DFT results

| compound | symmetry | system | method | remark | result |
|---|---|---|---|---|---|
| Fe3Ir2Ni5 | P3m1 | uniaxial [0001] strain of +3% | PET-OMat-S (machine-learned potential) | - | E_strained − E_unstrained 9.230 meV per atom; σ (uniaxial, tension positive) 8.075 GPa |
| La2Ni4ZnGa3 | P-4m2 | uniaxial [110] strain of -1.2% | r2SCAN meta-GGA | doubtful | E_strained − E_unstrained -0.114 meV per atom |
| UCuAs2 | P4/nmm | (001) biaxial strain, ε = +1.5% | MACE-MPA-0 (machine-learned potential) | - | E_strained − E_unstrained 3.948 meV per atom; avg. in-plane stress (+ = tension) 2.202 GPa |
| Cu2AuGaSe4 | I-42m | (100) biaxial strain, ε = +1% | DFT (PBEsol) | - | E_strained − E_unstrained 0.275 meV per atom; avg. in-plane stress (+ = tension) 0.258 GPa |
| ordered HfS0.5Se1.5 | P3m1 | (0001) biaxial strain, ε = -2% | PET-OMat-S+D3(BJ) (machine-learned potential) | - | E_strained − E_unstrained 8.335 meV per atom; avg. in-plane stress (+ = tension) -2.850 GPa |
| ordered Sn0.5Ge0.5Se0.125S0.125Te0.75 | P-1 | (001) biaxial strain, ε = +1.2% | r2SCAN meta-GGA | - | E_strained − E_unstrained 2.468 meV per atom; avg. in-plane stress (+ = tension) 1.236 GPa |
| GaBP2 | P3m1 | (11-20) biaxial strain, ε = +0.8% | DFT (PBEsol) | - | E_strained − E_unstrained 1.841 meV per atom; avg. in-plane stress (+ = tension) 2.247 GPa |
| NbRuCoPt | Pmmm | (001) biaxial strain, ε = +3% | PET-OMat-S (machine-learned potential) | - | E_strained − E_unstrained 27.74 meV per atom; avg. in-plane stress (+ = tension) 9.574 GPa |
| NbMo8 | I4/mmm | +0.5% biaxial strain in the (001) plane | MACE-MPA-0 (machine-learned potential) | - | E_strained − E_unstrained 1.447 meV per atom; avg. in-plane stress (+ = tension) 2.885 GPa |
| MoIr3 | P63/mmc | -0.5% biaxial strain in the (0001) plane | r2SCAN meta-GGA | - | E_strained − E_unstrained 1.740 meV per atom; avg. in-plane stress (+ = tension) -3.733 GPa |
| Ag5Au2 | I4/mmm | (100) biaxial strain, ε = +2% | SevenNet-l3i5 (machine-learned potential) | - | E_strained − E_unstrained 5.150 meV per atom; avg. in-plane stress (+ = tension) 2.335 GPa |
| ordered Hg0.75Zn0.25S0.5Se0.5 | P3m1 | uniaxial [1-100] strain of +0.5% | DFT-LDA | - | E_strained − E_unstrained 0.069 meV per atom; σ (uniaxial, tension positive) 0.213 GPa |
| LiAs3O8 | C2/m | -3% biaxial strain in the (001) plane | CHGNet 0.3.0 (machine-learned potential) | - | E_strained − E_unstrained 11.23 meV per atom; avg. in-plane stress (+ = tension) -4.751 GPa |
| C40 chromium disilicide | P6_222 | under uniaxial strain of +2% in the [11-20] direction, other dimensions fixed | SCAN+rVV10 | - | E_strained − E_unstrained 5.913 meV per atom; σ (uniaxial, tension positive) 8.107 GPa |
| nickel digermanide (NiGe2) | C2/m | uniaxial [100] strain of +1.5% | PET-OMat-S (machine-learned potential) | - | E_strained − E_unstrained 1.012 meV per atom; σ (uniaxial, tension positive) 1.209 GPa |
| β-germanium nitride | - | applied [1-100]–[11-20] shear of +2.4% | r2SCAN meta-GGA | - | E_strained − E_unstrained 1.764 meV per atom; τ 1.813 GPa |
| TiSiC2 | P63mc | -0.75% uniaxial strain along [11-20] | MACE-MPA-0 (machine-learned potential) | - | E_strained − E_unstrained 0.370 meV per atom; σ (uniaxial, tension positive) -1.343 GPa |
| SnHg3Se4 | I-42m | uniaxial [100] strain of +2% | DFT (PBEsol) | - | E_strained − E_unstrained 0.463 meV per atom; σ (uniaxial, tension positive) 0.260 GPa |
| tantalum diarsenide (TaAs2) | C2/m | uniaxial [010] strain of -3% | SOGGA | - | E_strained − E_unstrained 10.90 meV per atom; σ (uniaxial, tension positive) -6.747 GPa |
| InGa5AsSb5 | P3m1 | uniaxial [0001] strain of +1.2% | AM05 | - | E_strained − E_unstrained 1.108 meV per atom; σ (uniaxial, tension positive) 1.112 GPa |
| ordered Al0.25In0.125Ga0.625As0.875Sb0.125 | Pm | uniaxial [001] strain of +1% | vdW-DF3-opt2 | - | E_strained − E_unstrained 0.705 meV per atom; σ (uniaxial, tension positive) 1.029 GPa |
| AgCu | P4/mmm | +1% uniaxial strain along [100] | EAM (force field) | - | E_strained − E_unstrained 0.827 meV per atom; σ (uniaxial, tension positive) 1.755 GPa |
| cesium hexafluoroplatinate(IV) (Cs2PtF6) | P-3m1 | applied [1-100]–[11-20] shear of +1.5% | CHGNet 0.3.0 (machine-learned potential) | - | E_strained − E_unstrained 0.120 meV per atom; τ 0.124 GPa |
| ZrPtSi | Pnma | uniaxial [001] strain of +2% | r²SCAN+SOC | - | E_strained − E_unstrained 5.722 meV per atom; σ (uniaxial, tension positive) 5.453 GPa |
| Co4Al3Ge | Pmmm | -1% uniaxial strain along [001] | DFT (PBEsol) | - | E_strained − E_unstrained 1.043 meV per atom; σ (uniaxial, tension positive) -2.674 GPa |
| Ba2MgS2Br2 | I4/mmm | (001) biaxial strain, ε = +2.4% | DFT (PBEsol) | - | E_strained − E_unstrained 8.452 meV per atom; avg. in-plane stress (+ = tension) 1.891 GPa |
| AlB2-type tantalum diboride | - | (10-10) biaxial strain, ε = +3% | MACE-MPA-0 (machine-learned potential) | - | E_strained − E_unstrained 25.48 meV per atom; avg. in-plane stress (+ = tension) 13.95 GPa |
| InB3P3As | Cm | (001) biaxial strain, ε = +0.5% | r2SCAN meta-GGA | - | E_strained − E_unstrained 0.456 meV per atom; avg. in-plane stress (+ = tension) 1.079 GPa |
| SrPbGe2O6 | Fm-3m | -0.75% uniaxial strain along [111] | r2SCAN meta-GGA | - | E_strained − E_unstrained 0.844 meV per atom; σ (uniaxial, tension positive) -2.884 GPa |
| Hf3Zr2CrN6 | P2/m | +2% uniaxial strain along [100] | PET-OMat-S (machine-learned potential) | - | E_strained − E_unstrained 3.850 meV per atom; σ (uniaxial, tension positive) 5.542 GPa |
| Ta4Rh | I4/m | +3% biaxial strain in the (001) plane, other dimensions held | r2SCAN meta-GGA | doubtful | E_strained − E_unstrained 44.49 meV per atom |
| Zr2Ti2MoC4 | Cm | (001) biaxial strain, ε = -1.5% | PET-MAD-S 1.6 (machine-learned potential) | - | E_strained − E_unstrained 8.103 meV per atom; avg. in-plane stress (+ = tension) -7.060 GPa |